W on Ga's site with added F near the interface of amorphous SiO2 on amorphous InGaZnO4 (model 2) (2.5 Å into the amorphous InGaZnO4 from interface 1) was studied in HSE06 (remark: one site in one model; includes a wider rearrangement of the stack; not checked against measurements), where its binding energy (positive if bound) relative to interstitial F 7.0 Å into the amorphous InGaZnO4 (Fermi level at the VBM of amorphous InGaZnO4) equals -2.07 eV, its binding energy (positive if bound) relative to interstitial F 7.0 Å into the amorphous InGaZnO4 (Fermi level at mid-gap of amorphous InGaZnO4) equals 1.01 eV and its binding energy (positive if bound) relative to interstitial F 7.0 Å into the amorphous InGaZnO4 (Fermi level at the CBM of amorphous InGaZnO4) equals 1.04 eV.